Simulation summary

r2SCAN+D3(BJ) predicts that a nanosheet of 4Hb-TaSe2 (1-layer-thick film) has a work function of 4.7 eV.
PBE0@PBE gives the (100) surface of matlockite-type SrFBr (P4/nmm) (8.3 Å film) an ionization potential of 7.2 eV.